[GGA-PBEsol] ZnCN2 in R-3m (remark: doubtful): reciprocal of the direction-averaged inverse hole effective mass = 0.873 m0
[r2SCAN+D3(BJ)] CaN2Cl2 in C2/m (remark: doubtful): reciprocal of the direction-averaged inverse hole effective mass = 4.641 m0
[GGA-PBEsol] RbKAgAs in P21/m (remark: doubtful): reciprocal of the direction-averaged inverse hole effective mass = 2.619 m0
[r²SCAN] Na2LiSbSe4 in I-4: reciprocal of the direction-averaged inverse hole effective mass = 1.312 m0